We ran BEEF-vdW on Ag1 Cu1 F8 Ti1 [P3m1] (external pressure of 4 GPa) and found that its spin polarization near E_F is -25.28 %.

We ran HSE on S7 Se1 Sn2 V2 [P3m1] (external pressure of 1 GPa) and found that its spin polarization near E_F is 78.05 % and its largest local magnetic moment (spin contribution) is 1.298 μB.

We ran HSE on Fe6 Ge4 Si2 Ti1 [P6/mmm] and found that its spin polarization near E_F is 5.12 %.

When F6 Fe1 Mg1 [R-3] is calculated with r²SCAN, the spin polarization near E_F is 100 % and the largest local magnetic moment (spin contribution) is 3.501 μB.

We ran OFR2 on RbTiBr3 [P63/mmc] (-2.4% biaxial strain in the (11-20) plane, other dimensions held) (remark: doubtful) and found that its spin polarization near E_F is 76.84 %.

We ran r²SCAN on Nb3 O6 V1 [P6322] and found that its spin polarization near E_F is 88.51 % and its largest local magnetic moment (spin contribution) is 1.996 μB.

When Ce2 O3 [P-3m1] ((11-20) biaxial strain, ε_∥ = -4.5%, ε_⊥ = 0) is calculated with GGA-PBEsol, the spin polarization near E_F is 82.01 %, the largest local magnetic moment (spin contribution) is 0.866 μB, the energy difference ΔE with respect to the unstrained lattice is 62.42 meV atom⁻¹ and the average in-plane normal stress (+ tensile, − compressive) is -16.16 GPa.

We ran r²SCAN+rVV10 on Mo2 Ta1 Te8 V1 [P3m1] and found that its spin polarization near E_F is 12.78 % and its largest local magnetic moment (spin contribution) is 1.245 μB.

We ran GGA-PBEsol on Cu2 Dy1 Si2 [I4/mmm] and found that its spin polarization near E_F is -83.60 % and its largest local magnetic moment (spin contribution) is 4.652 μB. Experimentally, it has an ordered moment of 8.3 μB (for Dy).

We ran N12 on Bi3 Co1 La2 Rh4 [P-4m2] (remark: doubtful) and found that its spin polarization near E_F is -25.78 %.

We ran GGA-PBEsol on Ba1 Co2 Ge1 [P63/mmc] (external pressure of 1.5 GPa) and found that its spin polarization near E_F is -53.33 %, its largest local magnetic moment (spin contribution) is 0.795 μB, its MCA energy (positive for easy-axis anisotropy) is -0.070 meV atom⁻¹, its E_MCA/V (easy axis positive) is -0.573 MJ/m³ and its orbital moment m_orb of the most strongly magnetic element is 0.033 μB.

We ran r²SCAN on Au1 Mn5 Pt4 [P4/mmm] (remark: not the ground state; doubtful) and found that its spin polarization near E_F is -15.25 %.

When Co1 Mg1 Ru1 Zr1 [F-43m] (fixed ZrRuCoAl cell) is calculated with HISS, the spin polarization near E_F is -72.36 % and the largest local magnetic moment (spin contribution) is 1.606 μB.

When Mn3 Si1 [Pm-3n] is calculated with WC, the spin polarization near E_F is 40.80 % and the largest local magnetic moment (spin contribution) is 0.682 μB. Experiment gives Mn3 Si1 (DO3, Fm-3m) an ordered moment of 0.19 μB (for Mn, A,C site).

We ran MS-B86bl on Mn1 Ru5 Si4 [P4/mmm] (remark: not the ground state; doubtful) and found that its spin polarization near E_F is 63.94 %.

We ran GGA-PBEsol on Ag1 Co4 Ti5 [P4/mmm] (+1.5% [110] uniaxial strain) and found that its spin polarization near E_F is 10.33 % and its uniaxial stress σ (positive in tension) is 1.903 GPa.

We ran GGA-PBEsol on Eu1 Hg1 [Pm-3m] (starting from the orthorhombic Pnma phase) and found that its spin polarization near E_F is 80.71 %, its largest local magnetic moment (spin contribution) is 6.836 μB and its total energy with respect to the CsCl structure type is -1.63 meV atom⁻¹.

When Eu1 In2 [Imma] is calculated with GGA-PBEsol, the spin polarization near E_F is 82.26 %, the Voigt–Reuss–Hill shear modulus is 25.30 GPa, the E_VRH is 63.79 GPa, the largest normal-mode wavenumber at the simulation cell's Brillouin-zone center is 160.9 cm^-1, the largest local magnetic moment (spin contribution) is 6.929 μB and the Poisson's ratio from the Hill-averaged bulk and shear moduli is 0.260.

When La2FeAlSe6 [Fm-3m] is calculated with r²SCAN (remark: doubtful), the spin polarization near E_F is -36.80 %.

When FeIr2Co [Pmmn] (+2% biaxial strain in the (001) plane, other dimensions held) is calculated with GGA-PBEsol, the spin polarization near E_F is 26.02 %, the largest local magnetic moment (spin contribution) is 2.132 μB and the average in-plane normal stress (+ tensile, − compressive) is 12.70 GPa.

When Co3 Ni1 Pd2 Pt2 [I-4m2] (-1.5% equibiaxial strain in (100)) is calculated with r²SCAN, the spin polarization near E_F is -65.66 %, the largest local magnetic moment (spin contribution) is 2.232 μB and the average in-plane normal stress (+ tensile, − compressive) is -3.636 GPa.

When Ag1 B2 Br8 Ni1 [P-3m1] is calculated with vdW-DF-C09, the spin polarization near E_F is -98.70 % and the largest local magnetic moment (spin contribution) is 0.852 μB.

When TiNbCo5Ni [Pmm2] is calculated with MS1 (remark: doubtful), the spin polarization near E_F is -82.78 % and the largest local magnetic moment (spin contribution) is 1.233 μB.

We ran rev-vdW-DF2 on Ge1 Ni1 S3 [P-31m] and found that its spin polarization near E_F is 24.39 % and its largest local magnetic moment (spin contribution) is 0.272 μB.